DFT results

According to r²SCAN, Ni2PdP in Cmcm has a ΔEf of -0.49 eV/atom.

At the HSEsol level, BaPb4O5 in P4/n shows a calculated Eg^dir of 2.75 eV, a calculated band gap with SOC of 2.70 eV, a crystal density of 8.13 g/cm³ and an energy relative to the most stable decomposition products of 54 meV/atom.